DFT results

When HfCl4 adsorbed on a full inhibitor layer of thiophene (bound by thiophene → C4H3S* + ½ H2; 4.7 per nm²), less one molecule per cell, on bare (111) face of copper (A = 1.48 nm² per cell) is calculated with rev-vdW-DF2//r²SCAN+rVV10 (remark: not checked against measurements; the inhibitors move aside, over an unknown barrier), the molecular adsorption energy (negative if bound) is -0.30 eV.

We ran optB88-vdW//r²SCAN+rVV10 on tricarbonyl(2,3-dimethylbutadiene)ruthenium adsorbed on hydroxylated monoclinic HfO₂(1̄11) slab with a terminal OH density of 2.3 nm⁻² and a bridging OH density of 2.3 nm⁻² (A = 1.31 nm² per cell) (remark: not checked against measurements) and found that its molecular adsorption energy (negative if bound) is -1.09 eV.

When (cyclopentadienyl)tris(dimethylamido)hafnium adsorbed on a full inhibitor layer of 1-octanethiol (bound by OctSH → C8H17S* + ½ H2; 6.1 per nm²), less one molecule per cell, on bare (110) face of tungsten (A = 1.48 nm² per cell) is calculated with r²SCAN+rVV10 (remark: not checked against measurements), the molecular adsorption energy (negative if bound) is -0.60 eV.

We ran HSE06-D3(BJ)//r²SCAN+rVV10 on bis(ethylcyclopentadienyl)ruthenium adsorbed on a full inhibitor layer of (dimethylamino)dimethyl(3,3,3-trifluoropropyl)silane (bound by SiMe2(C2H4CF3)(NMe2) + H* → SiC5H10F3* + C2H7N; 2.1 per nm²) on amorphous SiO₂ with 4.1×10¹⁴ OH/cm² (A = 1.45 nm² per cell) (remark: not checked against measurements; one patch of a glass that a learned potential made; the slab has a lower form) and found that its molecular adsorption energy (negative if bound) is -0.73 eV.

We ran optB88-vdW//r²SCAN+rVV10 on bis(cyclopentadienyl)cobalt adsorbed on a full inhibitor layer of butanethiol (bound by BuSH → C4H9S* + ½ H2; 5.7 per nm²) on bare Ru(0001) (1.57 nm² cell) (remark: not checked against measurements) and found that its molecular adsorption energy (negative if bound) is -0.75 eV.

We ran optB88-vdW//r²SCAN+rVV10 on WOCl4 adsorbed on a full inhibitor layer of (dimethylamino)trimethylsilane (bound by SiMe3(NMe2) + H* → SiC3H9* + C2H7N; 2.7 per nm²), less one molecule per cell, on amorphous Al₂O₃ with 7.2×10¹⁴ OH/cm² (A = 1.11 nm² per cell) (remark: not checked against measurements; one patch of a glass that a learned potential made; the adsorbed precursor has a lower state, perhaps behind a barrier; the slab has a lower form) and found that its molecular adsorption energy (negative if bound) is -1.45 eV.

When Mo(CO)6 adsorbed on a full inhibitor layer of N,N-dimethylaniline (bound by PhNMe2 → C8H10N* + ½ H2; 2.2 per nm²) on bare TiN(100) surface (A = 1.78 nm² per cell) is calculated with rev-vdW-DF2//r²SCAN+rVV10 (remark: not checked against measurements), the molecular adsorption energy (negative if bound) is -0.40 eV.

When H2 adsorbed on amorphous MoO3 with 4.1 OH per nm² (a model of molybdenum's native oxide), carrying the product of O-H* + Ru(EtCp)(dmpd) → O-Ru(EtCp)* + Hdmpd (1.46 nm² cell) is calculated with HSE06-D3(BJ)//r²SCAN+rVV10 (remark: not checked against measurements; one patch of a glass that a learned potential made; the precursor's own reaction is doubtful), the molecular adsorption energy (negative if bound) is -0.12 eV.

We ran r²SCAN+rVV10 on H2O adsorbed on a full inhibitor layer of butylphosphonic acid (bound by BuPO3H2 → PC4H10O3* + H*; 3.8 per nm²) on bare C54-TiSi2(001) (1.57 nm² cell) (remark: this method missed its lab check on layers' densities and losses; includes a rearrangement of the surface; the slab has a lower form) and found that its molecular adsorption energy (negative if bound) is -0.93 eV.

We ran HSE06-D3(BJ)//r²SCAN+rVV10 on tetrakis(dimethylamido)hafnium adsorbed on a full inhibitor layer of (dimethylamino)trimethylsilane (bound by SiMe3(NMe2) + H* → SiC3H9* + C2H7N; 2.5 per nm²), less one molecule per cell, on a-Si₂N₂O surface with 1.7 NH₂ nm⁻², 3.4 OH nm⁻² and 3.4 NH nm⁻² (A = 1.18 nm² per cell) (remark: not checked against measurements; one patch of a glass that a learned potential made; the slab has a lower form) and found that its molecular adsorption energy (negative if bound) is -0.92 eV.

When MoO2Cl2 adsorbed on a full inhibitor layer of aniline (bound by aniline + OH* → C6H6N* + H2O; 4.9 per nm²) on hydroxylated wurtzite ZnO(0001), with 5.6 bridging OH per nm² (1.44 nm² cell) is calculated with r²SCAN+rVV10 (remark: not checked against measurements; the polar slab has an unscreened field), the molecular adsorption energy (negative if bound) is -0.38 eV.